DFT results

## Ti3Pt5 [P4/mmm], neutral Pt vacancy (next to 5 Pt and 5 Ti), 32-atom cell
TM results
average DOS within approximately ±0.4 eV of the Fermi level: 0.625 states/eV per atom